First-principles data

In3AsSb2 in Cm, point defect Te_Sb, under +2.25% of biaxial strain in the (001) plane, 1 in 10
functional: PBEsol
calculated HOMO-LUMO gap: 0.000 eV

LuScSi2O7 in C2, point defect N_O (site 4 of 4), 1 in 21
functional: PBEsol0
calculated HOMO-LUMO gap: 3.910 eV
total magnetic moment per cell: 1 μB
maximum site-projected spin moment: 0.537 μB

LiInSnO4 in Pmc21, neutral In vacancy, 28-atom cell
functional: PBE0
calculated HOMO-LUMO gap: 0.000 eV
total magnetic moment per cell: 3 μB
maximum site-projected spin moment: 0.505 μB

GaAl5P6 in C222, point defect P_i⁰, 24-atom cell
functional: PW91
calculated HOMO-LUMO gap: 0.000 eV

ordered GaSe0.5S0.5 in P-6m2, point defect Sb_Se, 1 in 8
functional: optB88-vdW
calculated HOMO-LUMO gap: 0.000 eV

GaAlNP in R3m
functional: PBE+D3(BJ)
calculated HOMO-LUMO gap: 0.000 eV

AlB3P2As2 in R3m, point defect Al_As⁰ (4-fold site), 32-atom cell
functional: r2SCAN
calculated HOMO-LUMO gap: 0.000 eV

ordered Sn0.2Si0.8C in R3m, point defect Si_C⁰ (site 2 of 5), 40-atom cell
functional: mBJ
calculated HOMO-LUMO gap: 0.000 eV